Simulation summary

crystal; symmetry; case; method; result
orthorhombic Mg3Sn5O8; Cmm2; atomically thin sheet, 2L; HSE06+D3; calculated band gap 1.95 eV
Cd3HgS3Se; Cm; -; DFT (LDA); hole eff. mass (directional harmonic avg.) 0.153 m_e
(0 1 0) orthorhombic ordered Sr0.5Ca1.5Ge surface; Pmc2_1; 9.0 Å thick film; DFT-HSE06; "average nearest-neighbor distance ⟨dNN⟩ 2.993 Å; geometric slab thickness excluding atomic radii 7.705 Å; shortest interatomic distance 2.935 Å"
orthorhombic ordered In0.8Al0.2As0.2Sb0.8; Imm2; -; DFT-HSE06; "calculated widest DOS gap near the Fermi level EF 0.499 eV; calculated energy of the lowest unoccupied state relative to the highest occupied state 0.499 eV"